Computed values

m-HfO₂(1̄11) surface, modified from bare by replacing O with 2 F (0.8 nm⁻²), recoil ejection of HfF2 from the surface, Hf at z_top − 1.23 Å (z_top = highest atom), HfF₂ kicked as one unit along the outward normal with its shared ligands, bonded to the surface via 5 Hf-O and 3 F-Hf, A = 1.31 nm², T = 0 K, 21.24 eV recoil, single trajectory | r2SCAN molecular dynamics | emission angle θ with respect to the surface normal as the HfF₂O comes clear: 47 deg | tangential translational energy of the HfF₂O fragment as it breaks free of the surface: 1.34 eV | internal (rotational + vibrational) kinetic energy of the ejected HfF₂O as it comes clear: 1.73 eV | slab KE as the HfF₂O fragment clears the surface: 2.61 eV | largest slab-atom displacement at the moment the ejected HfF₂O comes clear: 1.05 angstrom
(101) face of low-cristobalite SiO₂ carrying 4.9 F atoms per nm², recoil ejection of F from the surface, single trajectory, 8.901 eV given to the F on top of the slab (1 F-Si bond to the surface), directed 50° off the outward normal along a random unobstructed azimuth, 1.63 nm² lateral cell, 0 K | r2SCAN molecular dynamics | instantaneous restoring force experienced by F at time 10.42 fs: 3.71 eV/Å | instantaneous restoring force experienced by F at time 26.93 fs: 1.12 eV/Å | instantaneous restoring force experienced by F at time 54.54 fs: -0.15 eV/Å | instantaneous restoring force experienced by F at time 78.94 fs: -0.01 eV/Å | instantaneous restoring force experienced by F at time 106.19 fs: 0.04 eV/Å
borophosphosilicate glass with three B and two P to 14 Si (modelled as Si28B6P4O75), reaction P-O + H2S → P-SH + H-O of one molecule with one P-O bond, at one 1.58 Å bond picked for a low transition state, with the attacked P bonded to 4 O, and the leaving O to 1 P and 1 Si at an angle of 131° to the bond | r2SCAN on r2SCAN+rVV10 geometries (remark: the same calculation in r2SCAN+rVV10 missed its lab check on reaction energies; the glass is a bond-switching model) | energy of reaction from the separated gas molecule and glass, negative when energetically favored: 0.33 eV
Mn diffusion along the coincidence interface of Cu(111) with Al-terminated wurtzite AlN(0001), 13:9 supercell match, relative rotation 13.9°, with the strain (-2.2% and -2.2%) applied to AlN | r2SCAN (remark: this method missed its lab check; an idealized interface) | substitutional Mn energy relative to the most stable Mn site there: 0.00 eV | ΔE(Mn_Cu–V_Cu) vs. the lowest-energy Mn configuration there: 1.08 eV